According to HSE06+D3(BJ), hexagonal TaNb2ReS8 (P-6m2) has a calculated bandgap energy of 0.0 eV. At the HSE06 hybrid DFT level, tetragonal Cu2MnHfS4 (I-42m) (biaxial ε∥ = -1%, (010) plane) shows a calculated bandgap energy of 2.7 eV. According to HSE06 hybrid DFT, TiSnS2Se2 (C2/m) has a calculated bandgap energy of 0.0 eV. According to HSE06 hybrid DFT, cubic Ba2LaSbO6 (Fm-3m) (constrained to the Ba2DySbO6 lattice) has a calculated bandgap energy of 6.0 eV. According to TASK, trigonal BaGeV2O8 (P-3m1) has a calculated bandgap energy of 3.8 eV. At the GGA-PBEsol level, L12 CrPd3 (biaxial ε∥ = -0.8%, (001) plane) shows a calculated bandgap energy of 0.0 eV. According to TM, cubic CoPt7 (Fm-3m) (NSP calculation) has a calculated bandgap energy of 0.0 eV. According to HSE06 hybrid DFT, trigonal SrNi2O6 (P-31m) (constrained to the SrPt2O6 lattice) has a calculated bandgap energy of 0.0 eV.